When Ag2SbBS4(110) (Pmn2_1) (BS-terminated, with S beneath, from the bulk band edges) is calculated with HSE06, the conduction band minimum below the vacuum level is 4.15 eV. When a (010) slab of litidionite (KNaCuSi4O10) (O-terminated, with O beneath, from the bulk band edges) is calculated with r²SCAN, the conduction band minimum below the vacuum level is 3.06 eV. We ran r²SCAN on TiSn2O4(110) (P4_2/mbc) (Sn-terminated, with O beneath, from the bulk band edges) and found that its conduction band minimum below the vacuum level is 3.50 eV. We ran HSE06 on YPSe3S(010) (P-1) (terminated by a half layer of S, with Y beneath, from the bulk band edges) and found that its conduction band minimum below the vacuum level is 4.41 eV. We ran r²SCAN on RhVO4(110) (Cmcm) (V-terminated, with O beneath, from the bulk band edges) and found that its conduction band minimum below the vacuum level is 6.91 eV. When the (100) surface of C11H18CdO10 (P-1) (ending in O (out of H2O) over H (out of CH2), H (out of HO), CO2 (out of CHO2), H (out of CHO2), O (out of HO), CH (out of CH2), 2 H (out of H2O) and 2 C, from the bulk band edges) is calculated with HSE06, the conduction band minimum below the vacuum level is 1.61 eV. We ran HSE06 on Gd2Si2O7(01-1) (P-1) (O-terminated, with O and GdO beneath, from the bulk band edges) and found that its conduction band minimum below the vacuum level is 0.95 eV. When a (11-20) slab of Al3O3(PO4) (R3m) (AlO-terminated, with O beneath, from the bulk band edges) is calculated with r²SCAN, the conduction band minimum below the vacuum level is 1.87 eV.